Calculated properties

[HSE06 on r²SCAN geometries] amorphous In-Zn mixed oxide with a molar In-to-Zn ratio of 1:2, Zn atom (bonded to 4 O; to 5 O without the defect; 3.97 Å from the defect) at interstitial H (charge -1; as H on metal; nearest metals In at 1.8 Å, Zn at 1.9 Å, Zn at 2.1 Å, In at 2.9 Å and In at 2.9 Å) (remark: such values missed their lab check; a learned potential made the glass; usually not the lowest form at this charge): ⁶⁷Zn quadrupolar coupling constant C_Q = -22.8 MHz
[HSE06 on r²SCAN geometries] amorphous Ga-Zn mixed oxide with a molar Ga-to-Zn ratio of 1:5, Zn atom (bonded to 4 O; 2.46 Å from the defect) at an O vacancy holding two H (charge +2; as one H on metal and a hydroxyl; the missing O was bonded to 1 Ga and 3 Zn; nearest metals Ga at 1.7 Å, Zn at 2.1 Å, Zn at 2.1 Å, Zn at 2.3 Å and Zn at 3.4 Å) (remark: such values missed their lab check; a learned potential made the glass): ⁶⁷Zn quadrupolar coupling constant C_Q = -24.7 MHz
[LAK on r²SCAN geometries] amorphous mixed oxide of indium, gallium and zinc in the atomic proportions 2:1:2, Zn atom (bonded to 4 O; 2.88 Å from the defect) at interstitial H (charge +1; as a hydroxyl; nearest metals Zn at 2.5 Å, In at 2.6 Å, In at 2.7 Å, Zn at 2.9 Å and In at 3.1 Å) (remark: such values missed their lab check; a learned potential made the glass; the sign means little, as η is near 1): ⁶⁷Zn quadrupolar coupling constant C_Q = 15.5 MHz
[LAK on r²SCAN geometries] amorphous Ga-Zn mixed oxide with a molar Ga-to-Zn ratio of 1:2, Zn atom (bonded to 4 O; 3.54 Å from the defect) at interstitial H (charge +1; as a hydroxyl; nearest metals Ga at 2.4 Å, Zn at 2.5 Å, Zn at 2.6 Å, Zn at 2.8 Å and Ga at 2.9 Å) (remark: such values missed their lab check; a learned potential made the glass; includes a lasting rearrangement of the glass; the sign means little, as η is near 1): ⁶⁷Zn quadrupolar coupling constant C_Q = -15.8 MHz
[DFT-r2SCAN] InGaZnO₄ (amorphous, quench rate = 3 K/ps), Zn atom (bonded to 4 O; 2.87 Å from the defect) at an O vacancy (charge +2; the missing O was bonded to 1 Ga and 2 Zn; nearest metals Zn at 2.1 Å, Ga at 2.1 Å, Zn at 2.9 Å, In at 2.9 Å and Ga at 3.1 Å) (remark: such values missed their lab check; a learned potential made the glass; includes a lasting rearrangement of the glass): ⁶⁷Zn quadrupolar coupling constant C_Q = 32.5 MHz, quadrupole asymmetry parameter η = 0.24
[LAK on r²SCAN geometries] amorphous In-Zn mixed oxide with a molar In-to-Zn ratio of 2:1, Zn atom (bonded to 4 O; 3.74 Å from the defect) at an O vacancy (charge +2; the missing O was bonded to 4 In; nearest metals In at 2.4 Å, In at 2.4 Å, In at 2.7 Å, In at 2.9 Å and Zn at 3.6 Å) (remark: such values missed their lab check; a learned potential made the glass): ⁶⁷Zn quadrupolar coupling constant C_Q = 14.6 MHz
[DFT-r2SCAN] amorphous Ga-Zn mixed oxide with a molar Ga-to-Zn ratio of 1:1, Zn atom (bonded to 4 O at 1.90 to 2.03 Å), quenched sample no. 5, free of defects (remark: such values missed their lab check; a learned potential made the glass): ⁶⁷Zn quadrupolar coupling constant C_Q = 26.1 MHz, quadrupole asymmetry parameter η = 0.38
[HSE06 on r²SCAN geometries] amorphous mixed oxide of indium, gallium and zinc in the atomic proportions 5:1:6, Zn atom (bonded to 4 O; 3.41 Å from the defect) at an O vacancy holding one H (charge -1; as H on metal; the missing O was bonded to 1 In and 2 Zn; nearest metals Zn at 1.9 Å, Zn at 2.0 Å, In at 2.4 Å, In at 2.7 Å and Zn at 2.8 Å) (remark: such values missed their lab check; a learned potential made the glass; metals trap two of the electrons, and in HSE06 such forms are almost never as stable as charge +1): ⁶⁷Zn quadrupolar coupling constant C_Q = 21.3 MHz
[HSE06 on r²SCAN geometries] amorphous mixed oxide of indium, gallium and zinc in the atomic proportions 1:3:6, Zn atom (bonded to 4 O; 3.10 Å from the defect) at interstitial H (charge -1; as H on metal; nearest metals Zn at 1.7 Å, Zn at 1.7 Å, Ga at 2.9 Å, Zn at 3.1 Å and Ga at 3.4 Å) (remark: such values missed their lab check; a learned potential made the glass; usually not the lowest form at this charge; the sign means little, as η is near 1): ⁶⁷Zn quadrupolar coupling constant C_Q = 14.6 MHz
[HSE06 on r²SCAN geometries] amorphous Ga-Zn mixed oxide with a molar Ga-to-Zn ratio of 2:1, Zn atom (bonded to 4 O; 3.60 Å from the defect) at an O vacancy holding two H (charge 0; as two H on metals; the missing O was bonded to 2 Ga and 2 Zn; nearest metals Ga at 2.2 Å, Ga at 2.4 Å, Zn at 2.5 Å, Zn at 2.6 Å and Ga at 3.6 Å) (remark: such values missed their lab check; a learned potential made the glass): ⁶⁷Zn quadrupolar coupling constant C_Q = 26.2 MHz
[DFT-r2SCAN] amorphous In-Zn oxide (In:Zn = 1:5), Zn atom (bonded to 5 O at 2.01 to 2.16 Å), defect-free, quenched sample 4 (remark: such values missed their lab check; a learned potential made the glass): ⁶⁷Zn quadrupolar coupling constant C_Q = 20.0 MHz, quadrupole asymmetry parameter η = 0.25
[DFT-r2SCAN] amorphous In-Ga-Zn oxide (In:Ga:Zn = 3:2:1), Zn atom (bonded to 4 O; 3.37 Å from the defect) at interstitial H (charge -1; as a hydroxyl; nearest metals Ga at 2.4 Å, Ga at 2.5 Å, In at 2.6 Å, In at 2.9 Å and Ga at 3.3 Å) (remark: such values missed their lab check; a learned potential made the glass; metals trap two of the electrons, and in HSE06 such forms are almost never as stable as charge +1): ⁶⁷Zn quadrupolar coupling constant C_Q = 29.1 MHz, quadrupole asymmetry parameter η = 0.61
[HSE06 on r²SCAN geometries] amorphous mixed oxide of indium, gallium and zinc in the atomic proportions 2:1:3, Zn atom (bonded to 5 O; 3.39 Å from the defect) at an O vacancy holding one H (charge +1; as H on metal; the missing O was bonded to 2 In and 1 Ga; nearest metals In at 2.1 Å, In at 2.3 Å, Ga at 2.7 Å, Zn at 3.0 Å and Ga at 3.2 Å) (remark: such values missed their lab check; a learned potential made the glass; includes a lasting rearrangement of the glass): ⁶⁷Zn quadrupolar coupling constant C_Q = 11.4 MHz
[DFT-r2SCAN] amorphous mixed oxide of indium, gallium and zinc in the atomic proportions 5:1:3, Zn atom (bonded to 4 O; 2.37 Å from the defect) at an O vacancy (charge +2; the missing O was bonded to 2 In and 2 Zn; nearest metals In at 2.1 Å, Zn at 2.4 Å, In at 2.5 Å, Zn at 2.7 Å and Zn at 2.9 Å) (remark: such values missed their lab check; a learned potential made the glass; includes a lasting rearrangement of the glass): ⁶⁷Zn quadrupolar coupling constant C_Q = 28.7 MHz, quadrupole asymmetry parameter η = 0.84
[LAK on r²SCAN geometries] amorphous mixed oxide of indium, gallium and zinc in the atomic proportions 3:1:1, Zn atom (bonded to 4 O; 3.85 Å from the defect) at an O vacancy holding two H (charge 0; as two H on metals; the missing O was bonded to 1 In and 2 Ga; nearest metals Ga at 2.0 Å, Ga at 2.2 Å, In at 2.7 Å, In at 3.4 Å and In at 3.6 Å) (remark: such values missed their lab check; a learned potential made the glass): ⁶⁷Zn quadrupolar coupling constant C_Q = -12.9 MHz
[HSE06 on r²SCAN geometries] amorphous mixed oxide of indium, gallium and zinc in the atomic proportions 1:1:4, Zn atom (bonded to 4 O; 3.24 Å from the defect) at interstitial H (charge -1; as H on metal; nearest metals In at 1.8 Å, In at 2.1 Å, Zn at 2.2 Å, Zn at 2.4 Å and Zn at 3.2 Å) (remark: such values missed their lab check; a learned potential made the glass; usually not the lowest form at this charge): ⁶⁷Zn quadrupolar coupling constant C_Q = -18.0 MHz
[HSE06 on r²SCAN geometries] amorphous Ga-Zn oxide (Ga:Zn = 5:1), Zn atom (bonded to 4 O; 3.82 Å from the defect) at an O vacancy holding two H (charge 0; as two H on metals; the missing O was bonded to 3 Ga; nearest metals Ga at 1.9 Å, Ga at 2.1 Å, Ga at 2.6 Å, Ga at 3.0 Å and Ga at 3.4 Å) (remark: such values missed their lab check; a learned potential made the glass): ⁶⁷Zn quadrupolar coupling constant C_Q = 39.3 MHz
[DFT-r2SCAN] amorphous In-Zn mixed oxide with a molar In-to-Zn ratio of 1:1, Zn atom (bonded to 4 O; 3.52 Å from the defect) at an O vacancy (charge +2; the missing O was bonded to 1 In and 2 Zn; nearest metals Zn at 2.1 Å, Zn at 2.1 Å, In at 2.5 Å, In at 3.4 Å and Zn at 3.5 Å) (remark: such values missed their lab check; a learned potential made the glass): ⁶⁷Zn quadrupolar coupling constant C_Q = 11.9 MHz, quadrupole asymmetry parameter η = 0.82
[DFT-r2SCAN] amorphous In-Ga-Zn oxide (In:Ga:Zn = 2:3:1), Zn atom (bonded to 4 O at 1.95 to 2.05 Å), defect-free, quenched sample 7 (remark: such values missed their lab check; a learned potential made the glass): ⁶⁷Zn quadrupolar coupling constant C_Q = -11.4 MHz, quadrupole asymmetry parameter η = 0.58
[DFT-r2SCAN] amorphous In-Zn oxide (In:Zn = 1:3), Zn atom (bonded to 4 O; 3.94 Å from the defect) at an O vacancy (charge 0; the missing O was bonded to 4 Zn; nearest metals Zn at 1.2 Å, Zn at 1.5 Å, Zn at 2.6 Å, Zn at 3.0 Å and Zn at 3.0 Å) (remark: such values missed their lab check; a learned potential made the glass; it may ionize in a larger cell; includes a lasting rearrangement of the glass): ⁶⁷Zn quadrupolar coupling constant C_Q = -12.6 MHz, quadrupole asymmetry parameter η = 0.17
[HSE06 on r²SCAN geometries] amorphous mixed oxide of indium, gallium and zinc in the atomic proportions 1:3:2, Zn atom (bonded to 4 O at 1.90 to 2.10 Å), quenched sample no. 6, free of defects (remark: such values missed their lab check; a learned potential made the glass): ⁶⁷Zn quadrupolar coupling constant C_Q = 25.0 MHz
[LAK on r²SCAN geometries] amorphous mixed oxide of indium, gallium and zinc in the atomic proportions 1:1:2, Zn atom (bonded to 4 O; 3.70 Å from the defect) at an O vacancy (charge +2; the missing O was bonded to 1 In and 2 Ga; nearest metals Ga at 1.8 Å, In at 2.4 Å, Ga at 2.7 Å, Ga at 3.2 Å and In at 3.6 Å) (remark: such values missed their lab check; a learned potential made the glass): ⁶⁷Zn quadrupolar coupling constant C_Q = -11.0 MHz
[LAK on r²SCAN geometries] amorphous mixed oxide of indium, gallium and zinc in the atomic proportions 1:2:1, Zn atom (bonded to 3 O; to 4 O without the defect; 1.81 Å from the defect) at an O vacancy (charge 0; the missing O was bonded to 2 Ga and 2 Zn; nearest metals Ga at 1.3 Å, Zn at 1.8 Å, Zn at 2.0 Å, Ga at 2.4 Å and Ga at 3.2 Å) (remark: such values missed their lab check; a learned potential made the glass; includes a lasting rearrangement of the glass): ⁶⁷Zn quadrupolar coupling constant C_Q = 30.2 MHz